First-principles data

Cs₂SrEuBi₂ (P4̄m2, tetragonal) was studied in r2SCAN+rVV10, where its largest spin moment within a sphere equals 6.97 μB.